Simulation summary

ZrScGa4 [P6/mmm] / hybrid DFT (HSE06) / calculated band gap: 0.00 eV
YGaH6 [Fm-3m] / revPBE0 / calculated band gap: 3.72 eV